Simulation summary

With HSE, we obtain for Ge<sub>3</sub>SSeSn<sub>3</sub>Te<sub>4</sub> (space group No. 8) (remark: doubtful: it includes the strain energy of another functional's geometry) an energy of mixing from Sn3Ge3Se2Te4 and Sn3Ge3S2Te4 in the Cm structure of 0.212 meV/atom.